Simulation summary

Within HSE06 ΔSCF on r2SCAN+rVV10 geometries, a C atom (in C4H10AlO4; bonded to H, O and 2 C) of the adsorbed product of the step O-AlMe(OiPr)* + O3 → O-Al(OiPr)(OOOMe)* (earlier: AlMe2(OiPr) monomer binds at O-H and loses Me as CH4) on hydroxylated α-cristobalite SiO2(101) (single silanols, 4.9 OH/nm²) (adsorption density 0.61 nm⁻²) (remark: not checked against measurements; the product may have lower forms) is found to have a C 1s core-level shift (CLS) referenced to the C atom with H, O and 2 C neighbors in gas-phase Al(CH3)2(OiPr) of 0.06 eV.